Calculated properties

An S atom (bonded to 2 H, and to Hf of the surface; donating an H bond to O) of intact adsorbed H2S on fluorine-terminated m-HfO₂(001) with a bridging F density of 7.6 nm⁻² (adsorbate coverage of 0.95 per nm²) was studied in r2SCAN ΔSCF on r2SCAN+rVV10 geometries (remark: not checked against measurements; one of several forms of this termination; the surface is metastable, as it has a lower form), where its S 2p3/2 CLS relative to S coordinated to 2 H in an isolated H₂S molecule equals -0.34 eV, its initial-state contribution to the sulfur 2p3/2 chemical shift from sulfur with 2 bonded hydrogen neighbours in H₂S vapour equals 1.42 eV and its S 2p3/2 final-state shift (screening part only) vs. S bonded to 2 H in H₂S(g) equals -1.76 eV.